First-principles data

Hg2CdS2Se (C2); B3LYP; calculated energy band gap 2.06 eV
AgCoBa2N (P4/mmm); PBEsol+DMFT; calculated energy band gap 0.00 eV
FeSc2CaSe6 (R-3); SCAN; calculated energy band gap 0.00 eV
KNa4I5 (R-3m), lattice parameters set to Na4AgI5 values; GW (G0W0@r²SCAN); calculated energy band gap 6.10 eV
RuUB4 (Cmmm), +1% [001] uniaxial strain; DFT-LDA; calculated energy band gap 0.00 eV
Ge2SnTe4 (C2/m), biaxially strained by -2.4% in the (001) plane; HSE06 hybrid DFT; calculated energy band gap 0.00 eV
NiNbGe (Pnma), +2% biaxial strain in (001), no Poisson relaxation; DFT (PBEsol); calculated energy band gap 0.00 eV
Zn4As3P5 (P1), lattice parameters set to Cd4As3P5 values; HSE06 hybrid DFT; calculated energy band gap 1.95 eV